Calculated properties

RPBE run on H interstitial at the Σ5 (310)/[001] symmetric tilt GB in NiSi2 (fluorite structure), one solute per 0.92 nm² of boundary area (remark: not checked against measurements; the fracture surfaces are metastable; the cut leaves faces that lie above the crystal's plain ones) finished: change in ideal work of separation per segregant atom, Rice-Wang thermodynamic model, segregant at its most favourable site on either fracture surface (negative if embrittling) = -0.74 eV
PBEsol run on O segregated at the Σ9 (114)[1-10] symmetric tilt grain boundary in bcc Mo, one solute per 0.84 nm² of boundary area (remark: only its sign in r2SCAN was checked against measurements) finished: change in ideal work of separation per segregant atom, Rice-Wang thermodynamic model, segregant at its most favourable site on either fracture surface (negative if embrittling) = -1.69 eV
PBEsol run on interstitial H at the Σ9 (221)[1-10] symmetric tilt grain boundary in fluorite CoSi2, one solute per 1.27 nm² of boundary area (remark: not checked against measurements) finished: change in ideal work of separation per segregant atom, Rice-Wang thermodynamic model, segregant at its most favourable site on either fracture surface (negative if embrittling) = -0.52 eV
RPBE run on Cu solute at the Σ3 (111)[1-10] STGB in fcc Ir, one solute per 0.77 nm² of boundary area (remark: only its sign in r2SCAN was checked against measurements) finished: change in ideal work of separation per segregant atom, Rice-Wang thermodynamic model, segregant at its most favourable site on either fracture surface (negative if embrittling) = -0.17 eV
r²SCAN run on Σ3 (112)[1-10] symmetric tilt CSL boundary in CsCl-type NiAl with Ni substituted by Ta, one solute per 0.80 nm² of boundary area (remark: not checked against measurements) finished: Rice-Wang embrittlement energy per solute atom, signed negative for embrittlers and positive for cohesion enhancers, solute not redistributed after cleavage = 0.16 eV, ΔW_sep per unit area, no solute redistribution after cleavage = 0.03 J/m², FS segregation energy of the solute from a substitutional site in bulk NiAl, solute remaining at the site exposed by cleavage (negative = bound) = -0.79 eV
PBEsol run on As substituting for Si at the coincidence interface of tetragonal WSi2(110) with Si-terminated 3C-SiC(111), Γ = 1/0.71 atoms/nm², 4:9 interface supercell, twisted by 0.2°, SiC lattice strained -1.7% and -2.5% (remark: the same calculation in r2SCAN missed its lab check; an idealized interface, with no sites tried inside the SiC) finished: ΔW_sep per solute atom (Rice-Wang), solute on the WSi2 fracture surface, negative for embrittlement = 0.25 eV
r²SCAN+rVV10 run on O at the coincidence interface of Ir(111) with two sheets of graphene, interfacial area of 0.83 nm² per solute, 13:16 surface-cell matching, rotated 13.9°, strains of -0.5% and -0.5% applied to the graphene (remark: the same calculation in r2SCAN missed its lab check; an idealized interface, with no sites tried inside the graphene) finished: Rice-Wang ΔW_sep per solute, solute retained on the cleaved Ir surface (< 0 embrittling) = -0.25 eV, ΔW_sep per unit area, solute staying with the Ir slab on separation = -0.05 J/m²
RPBE run on Cl-doped Cu Σ5 (310)[001] symmetric tilt grain boundary (fcc), one solute per 0.81 nm² of boundary area (remark: only its sign in r2SCAN was checked against measurements) finished: Rice-Wang embrittlement energy per solute atom, signed negative for embrittlers and positive for cohesion enhancers, solute not redistributed after cleavage = -2.44 eV
RPBE run on Ru-substituting Cl at the [001] symmetric tilt Σ5 (310) grain boundary in CsCl-type RuAl, one solute per 0.84 nm² of boundary area (remark: not checked against measurements) finished: change in ideal work of separation per segregant atom, Rice-Wang thermodynamic model, segregant at its most favourable site on either fracture surface (negative if embrittling) = -3.52 eV
PBEsol run on P in hcp Ru at the symmetric tilt grain boundary with boundary plane (20-21) and rotation axis [1-210], one solute per 0.72 nm² of boundary area (remark: only its sign in r2SCAN was checked against measurements) finished: change in ideal work of separation per segregant atom, Rice-Wang thermodynamic model, segregant at its most favourable site on either fracture surface (negative if embrittling) = -1.69 eV
PBEsol run on O-doped Al Σ5 (310)[001] symmetric tilt grain boundary (fcc), one solute per 1.01 nm² of boundary area (remark: only its sign in r2SCAN was checked against measurements) finished: change in ideal work of separation per segregant atom, Rice-Wang thermodynamic model, segregant at its most favourable site on either fracture surface (negative if embrittling) = -0.32 eV
RPBE run on indium at the coincidence-lattice interface of copper (111) with the (0001) face of β-phase Si3N4, Γ = 1/0.50 atoms/nm², 9:1 interface supercell, twisted by 0°, Si3N4 lattice strained -0.3% and -0.3% (remark: the same calculation in r2SCAN missed its lab check; an idealized interface, with no sites tried inside the Si3N4; the conductor would break within itself first; the fracture surfaces are metastable; includes a transfer of charge that parted faces wouldn't have) finished: ΔW_sep per solute atom (Rice-Wang), solute on the Si3N4 fracture surface, negative for embrittlement = -0.37 eV
PBEsol run on Mn substituting for Cu at the coincidence interface of Al-terminated θ-CuAl2(001) with O-terminated α-quartz SiO2(0001), Γ = 1/1.08 atoms/nm², 3:5 interface supercell, twisted by 15°, SiO2 lattice strained 3.5% and -0.4% (remark: the same calculation in r2SCAN missed its lab check; an idealized interface, with no sites tried inside the SiO2; the partner has distorted; the conductor would break within itself first; the fracture surfaces are metastable; the bare oxygen-rich face may have a lower form) finished: ΔW_sep per solute atom (Rice-Wang), solute on the CuAl2 fracture surface, negative for embrittlement = 0.23 eV
PBEsol run on Al at the coincidence interface of Ru(0001) with Al-terminated α-Al2O3(0001), Γ = 1/0.76 atoms/nm², 3:1 interface supercell, twisted by 30°, Al2O3 lattice strained -1.6% and -1.6% (remark: the same calculation in r2SCAN missed its lab check; an idealized interface, with no sites tried inside the Al2O3; the cell's two interfaces act on each other across the thin layer) finished: Rice-Wang ΔW_sep per solute, solute retained on the cleaved Ru surface (< 0 embrittling) = -0.40 eV
RPBE run on Co at the Σ5 symmetric tilt grain boundary with [001] tilt axis and (310) GB plane in bcc Nb, one solute per 0.86 nm² of boundary area (remark: only its sign in r2SCAN was checked against measurements; the two sides sheared, so it depends on the coverage) finished: Rice-Wang embrittlement energy per solute atom, signed negative for embrittlers and positive for cohesion enhancers, solute not redistributed after cleavage = 0.82 eV
r²SCAN run on sulfur at the coincidence-lattice interface of copper (111) with the oxygen-terminated (0001) face of α-quartz SiO2, Γ = 1/0.66 atoms/nm², 4:1 interface supercell, twisted by 0°, SiO2 lattice strained 2.8% and 2.8% (remark: this method missed its lab check; an idealized interface, with no sites tried inside the SiO2; the conductor would break within itself first; the bare oxygen-rich face may have a lower form) finished: Rice-Wang ΔW_sep per solute, solute retained on the cleaved Cu surface (< 0 embrittling) = -1.59 eV, ΔW_sep per unit area, solute staying with the Cu slab on separation = -0.38 J/m²
r²SCAN run on Ru at the coincidence interface of Mo(110) with Ti-terminated TiN(111), one solute atom per 0.98 nm², matched at 14:13 surface cells, rotated by 0.8°, TiN strained by 0.2% and -2.7% (remark: this method missed its lab check; an idealized interface, with no sites tried inside the TiN) finished: Rice-Wang ΔW_sep per solute, solute retained on the cleaved Mo surface (< 0 embrittling) = 0.01 eV, ΔW_sep per unit area, solute staying with the Mo slab on separation = 0.00 J/m²
PBEsol run on S substituting for Co at the coincidence interface of Si-terminated CoSi2(111) with Ta-terminated WC-type TaN(0001), one solute atom per 0.86 nm², matched at 7:12 surface cells, rotated by 10.9°, TaN strained by -2.2% and -2.2% (remark: the same calculation in r2SCAN missed its lab check; an idealized interface, with no sites tried inside the TaN; the conductor would break within itself first) finished: ΔW_sep per solute atom (Rice-Wang), solute on the TaN fracture surface, negative for embrittlement = -3.62 eV
r²SCAN run on Cl substituting for Ni at the coincidence interface of Pnma NiSi(010) with Ta-terminated WC-type TaN(0001), Γ = 1/1.42 atoms/nm², 5:19 interface supercell, twisted by 7.4°, TaN lattice strained 3.5% and -3% (remark: this method missed its lab check; an idealized interface, with no sites tried inside the TaN; the host has moments that may be an artifact; the conductor would break within itself first) finished: ΔW_sep per solute atom (Rice-Wang), solute on the TaN fracture surface, negative for embrittlement = -4.54 eV, change in interfacial work of separation ΔW_sep per area, solute on the TaN side after fracture = -0.51 J/m²
RPBE run on MoSi2 (C11b), (112)[1-10] symmetric tilt GB, Sn on Mo site, one solute per 0.82 nm² of boundary area (remark: not checked against measurements) finished: change in ideal work of separation per segregant atom, Rice-Wang thermodynamic model, segregant at its most favourable site on either fracture surface (negative if embrittling) = -3.20 eV
r²SCAN run on ruthenium atom in place of aluminum at the Σ5 [001](210) symmetric tilt grain boundary in L12 Al3Sc, one solute per 1.12 nm² of boundary area (remark: not checked against measurements) finished: change in ideal work of separation per segregant atom, Rice-Wang thermodynamic model, segregant at its most favourable site on either fracture surface (negative if embrittling) = 0.85 eV, change in ideal work of separation per area, solute in its most stable free-surface site on either side = 0.12 J/m², E_seg^FS (substitutional in bulk Al3Sc → lowest-energy site on either fracture surface, negative = bound) = -0.12 eV
r²SCAN run on H at the coincidence interface of Mo(110) with bcc Ta(110), one solute atom per 0.63 nm², matched at 9:8 surface cells, rotated by 19.5°, Ta strained by 1.1% and 1.1% (remark: this method missed its lab check; an idealized interface, with no sites tried inside the Ta; an atom of the conductor has entered the other material) finished: Rice-Wang ΔW_sep per solute, solute retained on the cleaved Mo surface (< 0 embrittling) = -0.64 eV, ΔW_sep per unit area, solute staying with the Mo slab on separation = -0.16 J/m²
r²SCAN run on N at the coincidence interface of Ru(0001) with N-terminated wurtzite AlN(000-1), Γ = 1/0.76 atoms/nm², 4:3 interface supercell, twisted by 30°, AlN lattice strained 0.5% and 0.5% (remark: this method missed its lab check; an idealized interface, with no sites tried inside the AlN; includes a transfer of charge that parted faces wouldn't have) finished: ΔW_sep per solute atom (Rice-Wang), solute on the AlN fracture surface, negative for embrittlement = -1.21 eV, change in interfacial work of separation ΔW_sep per area, solute on the AlN side after fracture = -0.26 J/m²
r²SCAN run on F solute atom at a CSL interface of Mo(110) and Ti(0001), area per solute 1.05 nm², surface cell ratio 15:14, relative rotation 0.4°, residual Ti strain 1.4% / -0.6% (remark: this method missed its lab check; an idealized interface, with no sites tried inside the Ti; the partner has distorted; a lower, rearranged form isn't counted; the host has moments that may be an artifact) finished: Rice-Wang ΔW_sep per solute, solute retained on the cleaved Ti surface (< 0 embrittling) = -1.84 eV, ΔW_sep per unit area, solute staying with the Ti slab on separation = -0.28 J/m²
r²SCAN run on Ti-site Al at the (131) twin boundary in the C54 phase of TiSi2, area per solute 0.73 nm², axis convention a < b < c (remark: not checked against measurements) finished: Rice-Wang embrittlement energy per solute atom, signed negative for embrittlers and positive for cohesion enhancers, solute not redistributed after cleavage = -0.42 eV, ΔW_sep per unit area, no solute redistribution after cleavage = -0.09 J/m², FS segregation energy of the solute from a substitutional site in bulk TiSi2, solute remaining at the site exposed by cleavage (negative = bound) = -0.98 eV
RPBE run on Ag-doped Rh Σ5 (210)[001] symmetric tilt grain boundary (fcc), one solute per 0.81 nm² of boundary area (remark: only its sign in r2SCAN was checked against measurements) finished: change in ideal work of separation per segregant atom, Rice-Wang thermodynamic model, segregant at its most favourable site on either fracture surface (negative if embrittling) = -0.89 eV
r²SCAN run on F in an interstitial site at the Al3Sc(111)–Ru(0001) coincidence boundary, area per solute 0.87 nm², surface cell ratio 3:13, relative rotation 16.1°, residual Ru strain 2.7% / 2.7% (remark: this method missed its lab check; an idealized interface, with no sites tried inside the Ru; the conductor would break within itself first) finished: ΔW_sep per solute atom (Rice-Wang), solute on the Al3Sc fracture surface, negative for embrittlement = -1.68 eV, change in interfacial work of separation ΔW_sep per area, solute on the Al3Sc side after fracture = -0.31 J/m²
PBEsol run on Mn substitution for Ni at the (110) TB in MnP-type NiSi, one solute per 0.68 nm² of boundary area (remark: not checked against measurements; the fracture surfaces are metastable) finished: change in ideal work of separation per segregant atom, Rice-Wang thermodynamic model, segregant at its most favourable site on either fracture surface (negative if embrittling) = 0.73 eV
r²SCAN run on interstitial B at the coincidence interface of Si-terminated CoSi2(111) with Ru(0001), one solute atom per 0.86 nm², matched at 7:13 surface cells, rotated by 5.2°, Ru strained by 2% and 2% (remark: this method missed its lab check; an idealized interface, with no sites tried inside the Ru; the conductor would break within itself first) finished: Rice-Wang ΔW_sep per solute, solute retained on the cleaved Ru surface (< 0 embrittling) = -0.11 eV, ΔW_sep per unit area, solute staying with the Ru slab on separation = -0.02 J/m²
RPBE run on interstitial C at the coincidence interface of tetragonal MoSi2(110) with N-terminated wurtzite AlN(000-1), Γ = 1/0.71 atoms/nm², 4:9 interface supercell, twisted by 0.1°, AlN lattice strained -2.8% and -3.1% (remark: the same calculation in r2SCAN missed its lab check; an idealized interface, with no sites tried inside the AlN; the fracture surfaces are metastable; the conductor would break within itself first; includes a transfer of charge that parted faces wouldn't have) finished: ΔW_sep per solute atom (Rice-Wang), solute on the AlN fracture surface, negative for embrittlement = -2.97 eV
PBEsol run on S-doped Σ9 (221)[1-10] symmetric tilt grain boundary of fcc Ag, one solute per 0.76 nm² of boundary area (remark: only its sign in r2SCAN was checked against measurements) finished: Rice-Wang embrittlement energy per solute atom, signed negative for embrittlers and positive for cohesion enhancers, solute not redistributed after cleavage = -0.75 eV
r²SCAN run on H interstitial at the NiSi2(111)/3C-SiC(111) coincidence interface with both sides Si-terminated, Γ = 1/1.13 atoms/nm², 9:13 interface supercell, twisted by 13.9°, SiC lattice strained 2.9% and 2.9% (remark: this method missed its lab check; an idealized interface, with no sites tried inside the SiC; the conductor would break within itself first) finished: ΔW_sep per solute atom (Rice-Wang), solute on the NiSi2 fracture surface, negative for embrittlement = -0.82 eV, change in interfacial work of separation ΔW_sep per area, solute on the NiSi2 side after fracture = -0.12 J/m²